Computed values

When Zn₂PdMg [I4/mmm] is calculated with GGA-PBEsol, the theoretical band gap is 0.00 eV.
We ran HISS on Sn₃Ge₈C [P3m1] and found that its theoretical band gap is 0.00 eV.
When LiAlO₂ (lithium aluminate) [I4̄2d] is calculated with BLYP, the theoretical band gap is 5.45 eV.
When GaNiO₃ [P6₃/mmc] ((112̄0)-plane biaxial strain: +1%) is calculated with HSE (remark: doubtful), the theoretical band gap is 1.75 eV.